Computed values

Calculations on an O atom (bonded to 2 Ga and 2 Zn; 3.94 Å from the defect) at interstitial H (charge +1; as a hydroxyl; nearest metals Ga at 2.3 Å, Zn at 2.5 Å, Zn at 2.5 Å, Ga at 2.9 Å and Ga at 3.1 Å) in amorphous ternary oxide containing gallium and zinc in a mole ratio of 2 to 1 with r2SCAN (remark: not checked against measurements; a learned potential made the glass; without the cell's charged background, about 0.2 eV higher per unit of positive charge; with the core hole its sign may differ) yield an initial-state O 1s binding-energy shift (relative to its element's mean in the defect-free film) of 0.46 eV and an initial-state O 1s binding-energy shift (relative to the same atom without the defect) of 0.09 eV.
Calculations on Al on Si's site next to interstitial Cu in alpha-quartz SiO2 in P3221 (charge 0, atom: Cu with 4 O at 1.96 to 2.45 Å, part of the defect) with PBEsol ΔSCF on r2SCAN geometries (remark: such values missed their lab check, which had only other elements) yield a core-level Cu 2p binding-energy shift (relative to interstitial Cu at charge +1) of -1.41 eV.
With transition-state theory on r2SCAN+rVV10, we obtain for one Kr atom in TiSi2O6 (amorphous) (at one cell's bottleneck, in a ring of 3 Ti, 4 Si and 7 O atoms, centred 2.19 Å from the nearest atom of the undisturbed glass, closest contact Kr to O 2.66 Å) (remark: not checked against measurements; a learned potential made the glass; uncertain by an order of magnitude or more; a real film may be far more permeable) a log10 of the permeability in mol/(m s Pa) (that cell's, dilute gas, 25 °C) of -49.1, a log10 of the permeability in mol/(m s Pa) (that cell's, dilute gas, 200 °C) of -36.2, a log10 of the permeability in mol/(m s Pa) (that cell's, dilute gas, 400 °C) of -29.6 and a log10 of the permeability in mol/(m s Pa) (that cell's, dilute gas, 900 °C) of -23.0.
Calculations on O-site C in hafnium(IV) oxide in Pca2_1, orthorhombic (C1-symmetric defect at the 4-fold O site, q = +2) with PBEsol at r2SCAN's lattice yield a mean distance from C to 2 O neighbours (for the defect's C) of 1.484 Å.
Calculations on Ta diffusion along the Σ7 (21-30)[0001] symmetric tilt grain boundary in hcp Ru with RPBE (remark: the same calculation in r2SCAN missed its lab check; may depend on the cell's width) yield an activation energy including any defect formation (along [0001]) of 3.23 eV, an activation energy in the easiest direction minus the bulk's of -1.51 eV and an activation energy in the easiest direction minus the bulk's, plus the segregation energy of -2.48 eV.
With r2SCAN+rVV10, we obtain for a shorted FeCAP made of (001)-oriented Pca21 ZrO2 and Mo(110) electrodes (monodomain film of 10 cation layers, body-centered cubic molybdenum strained to match it, abrupt interfaces, cubic fluorite as the nonpolar reference) (remark: the same calculation in HSE06 missed its lab check) an electron barrier (interface that the polarization points away from) of 1.43 eV, an electron barrier (interface that the polarization points toward) of 1.40 eV, a hole barrier (interface that the polarization points away from) of 2.97 eV and a hole barrier (interface that the polarization points toward) of 3.00 eV.
With PBEsol, we obtain for Mg segregated to the coincidence interface between Mo(110) and Si-terminated 3C-SiC(111) (1 solute per 0.84 nm², 6:5 surface unit cell match, twist angle 19.5°, SiC strain 2.3% and 0.2%) (remark: the same calculation in r2SCAN missed its lab check; an idealized interface, with no sites tried inside the SiC; includes a transfer of charge that parted faces wouldn't have) a Rice-Wang change in the work of separation per solute atom (negative if embrittling) (solute on the SiC fracture surface) of -1.68 eV.
Calculations on La-site W in rhombohedral lanthanum aluminium oxide in R-3c, rhombohedral (μ_i = μ_i(pure element) for every species) with HSE06 (remark: a hybrid suits this metal reservoir poorly; not checked against measurements) yield a formation energy with Fermi level in mid gap of 8.00 eV, a most stable charge with Fermi level in mid gap of 1 e, a formation energy with Fermi level at valence band top (charge +3) of 0.19 eV, a formation energy with Fermi level at valence band top (charge +1) of 5.25 eV, a formation energy with Fermi level at valence band top (charge 0) of 9.16 eV and a formation energy with Fermi level at valence band top (charge -1) of 14.05 eV.
With DD-PBE0 on HSE06 geometries, we obtain for a H interstitial next to Zr-site Nb in m-zirconium(IV) oxide (charge -1, spin 1/2, about C1 symmetry, nucleus: O with 3 Zr at 2.09 to 2.25 Å, 1 H at 2.16 Å and 1 Nb at 2.18 Å, 2.18 Å from the atom with the most spin) an isotropic ¹⁷O hyperfine coupling a of 3.58 MHz, an axial ¹⁷O hyperfine coupling b (A∥ = a + 2b) of -2.89 MHz, a quadrupole coupling eQVzz/h of ¹⁷O of -1.44 MHz and a net spin on the atom (in its Voronoi cell) of 0.025 electrons.
With r2SCAN+rVV10, we obtain for pyrrole adsorbed on Si(111), with one H on each top Si atom (coverage 0.87 per nm², intact) a shortest nonbonded distance from adsorbate C to surface H of 2.68 Å.
Calculations on gaseous Y(OMe) (name: methoxoyttrium) with G0W0@ωB97X-D3(BJ)//ωB97X-D3(BJ) (remark: not checked against measurements) yield a binding energy of occupied level 7 (counted from the highest, with levels of like energy grouped) of 33.4 eV and a binding energy of occupied level 8 (counted from the highest, with levels of like energy grouped) of 33.9 eV.
With r2SCAN, we obtain for the Ti_Rh–Ti_Rh defect pair in elemental rhodium in Fm-3m, cubic (supercell with 108 lattice sites) a Ti-Ti distance (in the most stable configuration found) of 3.78 Å.
With rev-vdW-DF2, we obtain for the reaction CuO(Cp)* → CuO* + (Cp)* on Cu(111) (remark: this method missed its lab check) an activation barrier from the adsorbed reactant of 0.61 eV.
With r2SCAN, we obtain for Ge on W's site in W in Pm-3n (the lowest of the inequivalent sites) (remark: not checked against measurements) a solution energy (against bulk Ge) of 0.89 eV.
Calculations on an O atom (bonded to 2 In, 1 Ga and 1 Zn; 3.90 Å from the defect) at interstitial H (charge -1; as H on metal; nearest metals Ga at 1.6 Å, In at 2.1 Å, In at 2.9 Å, Zn at 3.4 Å and Ga at 3.7 Å) in In-Ga-Zn oxide (amorphous, 2:1:3 metal atomic ratio) with LAK on r2SCAN geometries (remark: such values missed their lab check; a learned potential made the glass; usually not the lowest form at this charge; includes a lasting rearrangement of the glass; the sign means little, as η is near 1) yield a quadrupole coupling C_Q of ¹⁷O of 2.14 MHz.
With HSE06, we obtain for interstitial H in amorphous In-Mg-Zn-O with an In:Mg:Zn atomic ratio of 3:1:2 (remark: a learned potential made the glass; not checked against measurements; leaves out levels buried in the valence band; some of its traps are shallow in r2SCAN, and may ionise in a larger cell) a standard deviation over sites of the filled Kohn-Sham defect level (charge -1, as a hydroxyl beside two trapped electrons) of 0.34 eV.